Calculated properties

* orthorhombic AsBaNa3Sb2Sr2 (Amm2, orthorhombic): PBEsol direction-averaged hole mass mh (harmonic mean) 0.228 m_e, ΔE_mix vs. P-62m Na3Ba3AsSb2 and P-62m Na3Sr3AsSb2 1.378 meV atom⁻¹
* monoclinic ordered Sn0.375Ge0.0625Si0.5625 (Cm, monoclinic), boron atom occupying a silicon lattice site (site 8 of 9), 1 in 27: LDA (remark: doubtful: it includes the strain energy of another functional's geometry) substitutional energy 1.14 eV
* Cu2ZnAl2 (Pmmn), (100) surface, 4.1 Å film: PBEsol specific surface energy 1.37 J/m²
* rhombohedral Al3Cu (R-3m, rhombohedral): HSE06 calculated bandgap energy 0.00 eV
* YPtAg (Cmcm), (010) surface, 14.3 Å film: HSE06 DOS within ~0.2 eV of EF 0.379 states/eV per atom
* rhombohedral CrInO2 (R-3m, rhombohedral): PBEsol lowest optical-branch frequency at the BZ center (negative for an imaginary mode) 58.84 1/cm
* tetragonal IrNb4Ti4(110) surface (I4/mmm, tetragonal), 13.6 Å film: PBEsol calculated bandgap energy 0.00 eV
* Y4SeS2 (R-3m), (11-20) surface, 9.6 Å film: r2SCAN specific surface energy 1.11 J/m²